Calculated properties

According to r²SCAN, cubic CaCoP (P2_13, No. 198) has a mean Bader basin volume (Ca) of 13.6 Å³, a mean Bader basin volume (Co) of 16.4 Å³ and a mean Bader basin volume (P) of 22.1 Å³.
At the r²SCAN level, Pd5InTe (P4/mmm) shows a mean Bader basin volume (Pd) of 17.4 Å³, a mean Bader basin volume (In) of 14.9 Å³ and a mean Bader basin volume (Te) of 20.8 Å³.
According to r²SCAN, trigonal PdPt2Sr6 (P-31m, No. 162) has a mean Bader basin volume (Sr) of 28.7 Å³, a mean Bader basin volume (Pd) of 67.6 Å³ and a mean Bader basin volume (Pt) of 50.2 Å³.
At the r2SCAN+rVV10 level, C13H16N2O2 (Cc) shows a mean Bader basin volume (C) of 9.1 Å³, a mean Bader basin volume (H) of 6.1 Å³, a mean Bader basin volume (O) of 15.9 Å³ and a mean Bader basin volume (N) of 13.2 Å³.
At the r²SCAN level, orthorhombic Ge2Ni8Pt (Immm, No. 71) shows a mean Bader basin volume (Ni) of 11.0 Å³, a mean Bader basin volume (Pt) of 16.6 Å³ and a mean Bader basin volume (Ge) of 12.8 Å³.
According to r2SCAN+rVV10, triclinic C5H11Cl2NO2PtS (P1, No. 1) has a mean Bader basin volume (Cl) of 30.4 Å³.
At the r2SCAN+rVV10 level, triclinic In2S2Se2Zn (P1, No. 1) shows a mean Bader basin volume (Zn) of 14.0 Å³, a mean Bader basin volume (In) of 19.7 Å³, a mean Bader basin volume (Se) of 32.3 Å³ and a mean Bader basin volume (S) of 29.3 Å³.
According to r2SCAN+rVV10, monoclinic C10H22N4S2 (P2_1/c, No. 14) has a mean Bader basin volume (C) of 9.4 Å³, a mean Bader basin volume (H) of 5.9 Å³, a mean Bader basin volume (N) of 15.3 Å³ and a mean Bader basin volume (S) of 31.6 Å³.
At the r²SCAN level, orthorhombic Cd3Dy (Cmcm, No. 63) shows a mean Bader basin volume (Dy) of 18.9 Å³ and a mean Bader basin volume (Cd) of 24.5 Å³.
At the r2SCAN+rVV10 level, monoclinic KLaSiTe4 (P2_1, No. 4) shows a mean Bader basin volume (K) of 23.1 Å³, a mean Bader basin volume (La) of 23.8 Å³, a mean Bader basin volume (Si) of 15.1 Å³ and a mean Bader basin volume (Te) of 46.9 Å³.
At the r2SCAN+U level, trigonal BiO6UV (P-31c, No. 163) shows a mean Bader basin volume (Bi) of 18.1 Å³, a mean Bader basin volume (U) of 14.4 Å³, a mean Bader basin volume (V) of 7.9 Å³ and a mean Bader basin volume (O) of 14.2 Å³.
At the r2SCAN+rVV10 level, monoclinic Ba5P2 (C2/c, No. 15) shows a mean Bader basin volume (Ba) of 38.9 Å³ and a mean Bader basin volume (P) of 41.5 Å³.
At the r2SCAN+rVV10 level, Sc6BiSb2Te3 (C2/m) shows a mean Bader basin volume (Sc) of 12.4 Å³, a mean Bader basin volume (Bi) of 39.2 Å³, a mean Bader basin volume (Sb) of 38.2 Å³ and a mean Bader basin volume (Te) of 38.5 Å³.
According to r²SCAN, monoclinic Ga2YZn3 (C2/m, No. 12) has a mean Bader basin volume (Y) of 16.7 Å³, a mean Bader basin volume (Zn) of 16.2 Å³ and a mean Bader basin volume (Ga) of 20.1 Å³.
According to r²SCAN, YZr3N4 (Cmmm) has a mean Bader basin volume (Y) of 12.3 Å³, a mean Bader basin volume (Zr) of 11.7 Å³ and a mean Bader basin volume (N) of 13.3 Å³.
According to r²SCAN, orthorhombic AuB2Zr2 (Cmmm, No. 65) has a mean Bader basin volume (Zr) of 13.1 Å³, a mean Bader basin volume (Au) of 24.3 Å³ and a mean Bader basin volume (B) of 10.5 Å³.
According to r²SCAN, tetragonal Mg2SnSrZn (I4mm, No. 107) has a mean Bader basin volume (Sr) of 21.5 Å³, a mean Bader basin volume (Mg) of 9.6 Å³, a mean Bader basin volume (Zn) of 39.4 Å³ and a mean Bader basin volume (Sn) of 49.1 Å³.
According to r2SCAN+rVV10, monoclinic BaCl3Cu (P2_1/c, No. 14) has a mean Bader basin volume (Ba) of 25.4 Å³, a mean Bader basin volume (Cu) of 14.5 Å³ and a mean Bader basin volume (Cl) of 29.2 Å³.
At the r2SCAN+rVV10 level, orthorhombic I2O11S2 (Pna2_1, No. 33) shows a mean Bader basin volume (S) of 3.8 Å³, a mean Bader basin volume (I) of 15.1 Å³ and a mean Bader basin volume (O) of 15.8 Å³.
According to r2SCAN+rVV10, Ra2Cu2PuSe5 (C2/m) has a mean Bader basin volume (Ra) of 30.3 Å³, a mean Bader basin volume (Cu) of 14.6 Å³, a mean Bader basin volume (Pu) of 20.1 Å³ and a mean Bader basin volume (Se) of 31.8 Å³.
According to r2SCAN+rVV10, K3La3PaS8 (R-3m) has a mean Bader basin volume (K) of 21.9 Å³, a mean Bader basin volume (La) of 21.6 Å³, a mean Bader basin volume (Pa) of 20.4 Å³ and a mean Bader basin volume (S) of 36.0 Å³.
According to r²SCAN, Ho2Co12P7 (P-6) has a mean Bader basin volume (Ho) of 13.5 Å³, a mean Bader basin volume (Co) of 10.3 Å³ and a mean Bader basin volume (P) of 13.7 Å³.
At the r²SCAN level, orthorhombic InNbO4 (Pnc2, No. 30) shows a mean Bader basin volume (In) of 11.6 Å³, a mean Bader basin volume (Nb) of 9.3 Å³ and a mean Bader basin volume (O) of 13.0 Å³.
According to r²SCAN, tetragonal Au2Gd2Sn (P4/mbm, No. 127) has a mean Bader basin volume (Gd) of 17.8 Å³, a mean Bader basin volume (Au) of 27.1 Å³ and a mean Bader basin volume (Sn) of 30.2 Å³.